Computed values

According to r2SCAN+rVV10, monoclinic C₄H₁₈CaCl₂O₈ [C2/c, No. 15] has an elastic constant (C11) of 34.3 GPa, an elastic constant (C12) of 18.5 GPa, an elastic constant (C13) of 14.7 GPa, an elastic constant (C22) of 34.6 GPa, an elastic constant (C23) of 16.4 GPa and an elastic constant (C33) of 49.2 GPa.